Formula & Case & Method & Remark & ΔE(upright or heaped − flat-lying) [eV] \\
\hline
Sb_4 cluster supported on a MoTe$_2$ monolayer & unreacted with the surface & PBEsol & the same calculation in r2SCAN+rVV10 missed its lab check & -1.75 \\
Mn_3 on Si(111) terminated with 1 ML CH$_3$, counted as one CH$_3$ per top Si atom & unreacted with the surface & rev-vdW-DF2 & the same calculation in r2SCAN+rVV10 missed its lab check; may include a change of the surface itself; rests on an intact structure that is metastable against reacting with the surface; the heaped form may be barely stable, or a saddle & 0.13 \\
4-atom Ru cluster on β-Si$_3$N$_4$(10-10) with 4.5 NH$_2$ and 4.5 NH per nm² & unreacted with the surface & r2SCAN+rVV10 & this method missed its lab check; may include a change of the surface itself; an atom lies within the surface; a lower flat form between the capping groups may have been missed; rests on an intact structure that is metastable against reacting with the surface & -0.39 \\
AlN(10-10)-supported Re_3 cluster (bare support) & unreacted with the surface & rev-vdW-DF2 & the same calculation in r2SCAN+rVV10 missed its lab check & 0.52 \\
5 Zn atoms clustered on an α-cristobalite SiO$_2$(101) surface having 4.9 single surface hydroxyls (one OH per Si) per nm² & unreacted with the surface & rev-vdW-DF2 & the same calculation in r2SCAN+rVV10 missed its lab check; a larger cell may hold a lower, longer shape; the flat form isn't level & -0.22 \\
Re4/Pt(111) & unreacted with the surface & r2SCAN+rVV10 & this method missed its lab check; the program warned about an electronic state & 1.19 \\
MgO(100)-supported Mn_6 cluster (bare support) & unreacted with the surface & r2SCAN+rVV10 & this method missed its lab check & -0.78 \\
2-atom Au cluster on TiN(111) terminated by a complete F layer at the positions of the next N layer & unreacted with the surface & RPBE & the same calculation in r2SCAN+rVV10 missed its lab check; an idealized termination & -0.01 \\
InP(110)-supported Bi_4 cluster (bare support) & unreacted with the surface & PBEsol & the same calculation in r2SCAN+rVV10 missed its lab check & 0.43 \\
Re5/Cu(100) & unreacted with the surface & RPBE & the same calculation in r2SCAN+rVV10 missed its lab check & -1.15 \\
a 5-atom Mo cluster on bare hexagonal La2O3(0001) & unreacted with the surface & PBEsol & the same calculation in r2SCAN+rVV10 missed its lab check & -0.38 \\
IrO$_2$(110)-supported Cu_3 cluster (bare support) & unreacted with the surface & RPBE & the same calculation in r2SCAN+rVV10 missed its lab check; may include a change of the surface itself; the thin slab distorts & 0.30 \\